Simulation summary

Crystal	Symmetry	Case	Theory	Remark	Result
CaReF₆	R-3	-1.6% uniaxial strain along [0001]	HSE06	doubtful: the cell may not be fully relaxed	photon energy at which the absorption coefficient reaches 10 μm⁻¹ 8.137 eV; power reflection coefficient at 589 nm 3.038 %; refractive index n (λ = 589 nm) 1.422; refractive index n (λ = 193 nm) 1.538; Im(ñ) at 193 nm 0.016
P₂S₃	Pnma	-	HSE06+D3(BJ)	-	photon energy at which the absorption coefficient reaches 10 μm⁻¹ 2.187 eV; refractive index n (λ = 193 nm) 1.652; Im(ñ) at 193 nm 2.078